According to DFT (LDA), simple cubic Sn has a density of states within about 0.2 eV of the Fermi level of 0.555 states/eV per atom and a mean Fermi velocity of 13.52 10⁵ m/s.
At the DFT-PBE level, calcium iron germanide (Ca$_7$Fe$_4$Ge$_{13}$) (P4/m) shows an energy of formation of -0.41 eV/atom.
According to DFT (LDA), a two-dimensional structure of ordered Ge$_{0.5}$Sn$_{0.5}$Se$_2$ (under an in-plane biaxial strain of +3.2%) has an electron affinity of 6.04 eV.
According to DFT-PBEsol, Hg$_3$S$_2$Se (Cc) has a volume of 26.5 Å³/atom.